[HISS] hafnium oxide [#29], hafnium-site vacancy (VHf), spin magnetic moments of 1 and 0 μB in charge states -3 and -4, respectively, metastable in charge state -4 (remark: one charge is never the lowest (negative U); such values missed their lab check): Franck–Condon relaxation energy in charge state -3 after a vertical transition from charge state -4 = 1.69 eV, S (q = -3, from the q = -4 geometry) = 51, effective phonon frequency ħΩ for charge state -3 in the -3/-4 configuration coordinate diagram = 30 meV, Franck–Condon relaxation energy in charge state -4 after a vertical transition from charge state -3 = 1.78 eV, S (q = -4, from the q = -3 geometry) = 51, effective phonon frequency ħΩ for charge state -4 in the -3/-4 configuration coordinate diagram = 31 meV
[DD-r2SCAN] 4H-SiC [P63mc], interstitial B, net spin 0 μB at charge +3 and 1 μB at charge +2, in a metastable form at charge +2 (remark: such values missed their lab check): Franck–Condon relaxation energy in charge state +3 after a vertical transition from charge state +2 = 0.96 eV
[HISS] alpha-quartz silica [#154], substitutional gold impurity at the silicon site (AuSi), overall spin moment 1 μB when the defect charge is 0, 0 μB when it is -1 (remark: such values missed their lab check): Franck–Condon relaxation energy in charge state 0 after a vertical transition from charge state -1 = 1.04 eV, S (q = 0, from the q = -1 geometry) = 33, effective phonon frequency ħΩ for charge state 0 in the 0/-1 configuration coordinate diagram = 24 meV, Franck–Condon relaxation energy in charge state -1 after a vertical transition from charge state 0 = 1.08 eV, S (q = -1, from the q = 0 geometry) = 32, effective phonon frequency ħΩ for charge state -1 in the 0/-1 configuration coordinate diagram = 26 meV
[DD-r2SCAN] beta-silicon nitride [#176], substitutional phosphorus impurity at the nitrogen site (PN), N site, CN = 3 (Si), d_avg = 1.74 Å, M = 1 μB (q = -1), 0 μB (q = -2), metastable at q = -2 (remark: one charge is never the lowest (negative U); such values missed their lab check): Franck–Condon relaxation energy in charge state -1 after a vertical transition from charge state -2 = 1.98 eV, S (q = -1, from the q = -2 geometry) = 38, effective phonon frequency ħΩ for charge state -1 in the -1/-2 configuration coordinate diagram = 48 meV, Franck–Condon relaxation energy in charge state -2 after a vertical transition from charge state -1 = 1.51 eV, S (q = -2, from the q = -1 geometry) = 26, effective phonon frequency ħΩ for charge state -2 in the -1/-2 configuration coordinate diagram = 52 meV
[HSE] silicon-I, interstitial gold atom (Au_i), spin magnetic moments of 1 and 0 μB in charge states 0 and -1, respectively, metastable in charge state 0 (remark: one charge is never the lowest (negative U); from an extrapolated curve; such values missed their lab check): Franck–Condon relaxation energy in charge state -1 after a vertical transition from charge state 0 = 0.77 eV
[r²SCAN] wurtzite gallium nitride [#186], nitrogen-on-gallium antisite (NGa), overall spin moment 1 μB when the defect charge is +3, 0 μB when it is +2 (remark: one charge would lose its carrier to a band; from an extrapolated curve; such values missed their lab check): Franck–Condon relaxation energy in charge state +3 after a vertical transition from charge state +2 = 0.55 eV, S (q = +3, from the q = +2 geometry) = 14
[HISS] IGZO [#10], lithium–vacancy complex (LiZn–VO), ordered-cation cell, O site, neighbours 3 In + 1 Zn, d_avg = 2.12 Å, M = 0 μB (q = +1), M = 1 μB (q = 0), metastable at q = +1 (remark: one charge is never the lowest (negative U); such values missed their lab check): Franck–Condon relaxation energy in charge state +1 after a vertical transition from charge state 0 = 1.18 eV, S (q = +1, from the q = 0 geometry) = 51, effective phonon frequency ħΩ for charge state +1 in the +1/0 configuration coordinate diagram = 19 meV, effective phonon frequency ħΩ for charge state 0 in the +1/0 configuration coordinate diagram = 20 meV, free-to-bound emission linewidth at 0 K (hole capture in charge state 0) = 0.45 eV